First-principles data

GeSiS2Se2 in No. 1, P1 configuration, 67% heteroatomic pairs
functional: PBE+D3
remark: doubtful: it includes the strain energy of another functional's geometry
total energy with respect to the C2 configuration with 67% unlike-atom pairs: -0.229 meV per atom

selenium disulphide in No. 5, P1 configuration, 33% heteroatomic pairs
functional: PBE+D3(BJ)
total energy with respect to the C2 configuration with 67% unlike-atom pairs: -11.02 meV per atom

SnGe2O6 in No. 5, P1 configuration, 33% heteroatomic pairs
functional: DFT (r2SCAN)
total energy with respect to the C2 configuration with 67% unlike-atom pairs: 8.816 meV per atom